First-principles data

With DFT-PBEsol, we obtain for GaMnNi2 in Fm-3m (+1% (001) biaxial strain) a N(E) within ~0.2 eV of EF of 0.680 states/eV per atom, a Fermi-surface average of vF of 4.113 10⁵ m/s, a spin polarization near the Fermi level of -31.69 %, a largest atomic spin magnetic moment of 3.266 μ_B, a strain energy of 0.402 meV/atom and a direction-averaged in-plane stress σip (positive for tension) of 0.408 GPa. When unstrained GaMnNi2 (L2_1 austenite, Fm-3m) is measured, the ordered moment is 3.84 μB (for Mn, neutron diffraction).